Task: estimate the r2SCAN+SOC result for Sn7S2Se2Te3 (space group C2/m) (remark: doubtful: the gap is so narrow that the bands may be crossed or inverted).
Answer: calculated smallest direct gap 0.130 eV

Q: What does r2SCANh give for Pb3Sn3SeS5 (space group Cm) (+1.5% biaxial strain parallel to (100))?
A: The calculated smallest direct gap is 1.391 eV.

Q: What does B3LYP give for Br (space group R-3m)?
A: The calculated smallest direct gap is 2.457 eV.

Q: What does GW (G0W0@r2SCAN) give for CsAuS (space group Cmcm)?
A: The calculated smallest direct gap is 3.297 eV.

Task: estimate the PBEsol+SOC result for half-Heusler TiPtGe (space group F-43m) (+1.6% biaxial strain in the (001) plane, other dimensions held).
Answer: calculated smallest direct gap 1.477 eV

Task: estimate the DD-RSH-CAM result for Li4OBr2 (space group I4/mmm) (uniaxial ε_[110] = +2.25%, ε⊥ = 0).
Answer: calculated smallest direct gap 7.722 eV

Task: estimate the M11 result for Al2STe2 (space group Imm2) (at the lattice parameters of Ga2STe2).
Answer: calculated smallest direct gap 7.996 eV

Q: What does DFT (PBEsol) give for SnZn4SSe4 (space group R3m) (remark: doubtful: the gap is so narrow that the bands may be crossed or inverted)?
A: The calculated smallest direct gap is 0.746 eV.

Q: What does HSE06 hybrid DFT give for alpha-GeTe (space group R3m)?
A: The calculated smallest direct gap is 1.035 eV.

Task: estimate the WC result for Mg2CdZnO4 (space group I-42m).
Answer: calculated smallest direct gap 1.344 eV

Q: What does vdW-DF-cx give for LiZrIrGe (space group F-43m)?
A: The calculated smallest direct gap is 2.047 eV.

Task: estimate the HSE06 hybrid DFT result for Na2Mg2AsBi (space group P4mm).
Answer: calculated smallest direct gap 0.887 eV and hole mass (harmonic mean over directions) 0.380 m_e